HSE06//r²SCAN+rVV10 run on GaN(10-10) with all top-layer Ga capped by one F and all top-layer N by one H, plus 4.1 adsorbed HF per nm², 0.99 nm² surface cell (remark: a rebuilt layer, which a real surface needn't reach) finished: highest occupied level of the slab's upper half (relative to vacuum) = -8.52 eV, lowest unoccupied level of the slab's upper half (relative to vacuum) = -4.93 eV